SiO2(101) (α-cristobalite, single SiOH: 4.9 nm⁻²), surface O atom (bonded to H and Si, and to Zr of the adsorbate; level with the adsorbate-free surface's top heavy atom) beside the adsorbed product of the step O-Zr(NMe2)3* + H2O → O-Zr(NMe2)2(OH)* + HNMe2 (earlier: Zr(NMe2)4 binds at O-H and loses NMe2 as HNMe2), adsorption density 0.61 nm⁻² / PBEsol ΔSCF on r2SCAN+rVV10 geometries (remark: its lab check passed, but had no case like this; the product may have lower forms) / O 1s BE (vs. E_vac of the adsorbate-free surface, one-point calibration to experiment): 539.17 eV / binding energy offset of the oxygen 1s photoemission peak from the substrate's own peak: 1.23 eV
hydroxylated monoclinic HfO2(-111) surface (2.3 terminal OH/nm², 2.3 bridging OH/nm²), surface O atom (bonded to 3 Hf, and to Hf of the adsorbate; 1.3 Å below the adsorbate-free surface's top heavy atom) beside reacted Hf(NMe2)4 (split into C6H18HfN3 (on Hf and O) and C2H7N (with H from the slab, with no bond to the surface)), adsorption density 0.76 nm⁻² / HSE06 ΔSCF on r2SCAN+rVV10 geometries (remark: its lab check passed, but had no case like this; other products may be lower) / O 1s BE (vs. E_vac of the adsorbate-free surface, one-point calibration to experiment): 535.16 eV / binding energy offset of the oxygen 1s photoemission peak from the substrate's own peak: -0.03 eV
bare α-Al2O3(0001), O atom (in C3H9OSi; bonded to C and Si, and to Al of the surface) of reacted SiMe3(OMe) (split into C3H9OSi (on Al and O) and CH3 (on Al)), coverage 0.73 per nm² / r2SCAN ΔSCF on r2SCAN+rVV10 geometries (remark: its lab check passed, but had no case like this; other products may be lower) / O 1s BE (vs. E_vac of the adsorbate-free surface, one-point calibration to experiment): 538.61 eV / binding energy offset of the oxygen 1s photoemission peak from the substrate's own peak: 3.27 eV / O 1s initial-state shift vs. the substrate line: 2.68 eV / screening component of the substrate-referenced oxygen 1s binding-energy shift: 0.59 eV
bare a-InGaZnO4 surface, surface O atom (bonded to Ga and In, and to Mg of the adsorbate; 0.1 Å below the adsorbate-free surface's top heavy atom) beside intact adsorbed MgCp2, adsorption density 0.86 nm⁻² / r2SCAN ΔSCF on r2SCAN+rVV10 geometries (remark: its lab check passed, but had no case like this; one small patch, and a learned potential made the glass; partly dissociated, with a bond stretched by over 18%; at best metastable, as a reacted form is lower) / O 1s BE (vs. E_vac of the adsorbate-free surface, one-point calibration to experiment): 536.23 eV / binding energy offset of the oxygen 1s photoemission peak from the substrate's own peak: 0.19 eV / O 1s initial-state shift vs. the substrate line: -0.10 eV / screening component of the substrate-referenced oxygen 1s binding-energy shift: 0.29 eV
pristine (-111) facet of m-ZrO2, O atom (in C2H3O2; bonded to C, and to Zr of the surface; one of 2 alike) of reacted acetic acid (split into C2H3O2 (on Zr) and H (on O)), adsorption density 0.75 nm⁻² / PBEsol ΔSCF on r2SCAN+rVV10 geometries (remark: its lab check passed, but had no case like this; other products may be lower) / O 1s BE (vs. E_vac of the adsorbate-free surface, one-point calibration to experiment): 537.16 eV / binding energy offset of the oxygen 1s photoemission peak from the substrate's own peak: 1.83 eV
clean (110)-oriented RuAl surface, O atom (in Cl2MoO2; bonded to Mo, and to Al and 2 Ru of the surface) of reacted MoO2Cl2 (split into Cl2MoO (on Al and Ru) and O (on Al and Ru)), adsorption density 1.00 nm⁻² / r2SCAN ΔSCF on r2SCAN+rVV10 geometries (remark: its lab check passed, but had no case like this; other products may be lower) / Fermi-referenced O 1s XPS binding energy calibrated to a single measured peak: 530.07 eV
bare TiN(100), O atom (in ClMoO2; bonded to Mo, and to Ti of the surface; one of 2 alike) of the adsorbed product of the step MoO2Cl2 → MoO2Cl* + Cl*, coverage 0.86 per nm² / PBEsol ΔSCF on r2SCAN+rVV10 geometries (remark: its lab check passed, but had no case like this; the product may have lower forms) / Fermi-referenced O 1s XPS binding energy calibrated to a single measured peak: 530.20 eV
amorphous HfO2 and amorphous SiO2 between TiN(001) electrodes with 1.7 more O per nm², O atom (bonded to 1 Al at 1.86 Å and 2 Hf at 2.07 to 2.09 Å; bonded to the added Al; 1.9 Å into the amorphous HfO2 from the electrode's outer plane) at Al on Ti's site (in the electrode's outer plane against the amorphous HfO2) in a stack / PBEsol ΔSCF on r2SCAN geometries (remark: atoms' shifts narrowly missed their lab check; one small model of the interface; the oxide's binding energies are probably too high) / XPS binding energy of O 1s with respect to the Fermi level, calibrated to a single experimental line: 530.77 eV
clean (0001) surface of ruthenium, O atom (in OS; bonded to S, and to Ru of the surface) of reacted SOCl2 (split into OS (on Ru) and 2 × Cl (on Ru)), adsorption density 0.99 nm⁻² / RPBE ΔSCF on r2SCAN+rVV10 geometries (remark: other products may be lower) / Fermi-referenced O 1s XPS binding energy calibrated to a single measured peak: 529.84 eV
clean (110) surface of molybdenum, O atom (bonded to H and C, and to Mo of the surface; donating an H bond to O) of intact adsorbed acetylacetone (enol), adsorption density 0.89 nm⁻² / PBEsol ΔSCF on r2SCAN+rVV10 geometries (remark: its lab check passed, but had no case like this) / Fermi-referenced O 1s XPS binding energy calibrated to a single measured peak: 532.83 eV
hydroxylated hexagonal La2O3(0001), with 10.0 OH per nm², surface O atom (bonded to H and 3 La, and to Hf of the adsorbate; donating an H bond to N; 0.1 Å below the adsorbate-free surface's top heavy atom) beside the adsorbed product of the step O-H* + Hf(NMe2)4 → O-Hf(NMe2)3* + HNMe2, coverage 0.83 per nm² / r2SCAN ΔSCF on r2SCAN+rVV10 geometries (remark: its lab check passed, but had no case like this; one of several forms of this termination; the surface is metastable, as it has a lower form; the product may have lower forms; a little less sure, as it converged slowly) / O 1s BE (vs. E_vac of the adsorbate-free surface, one-point calibration to experiment): 534.22 eV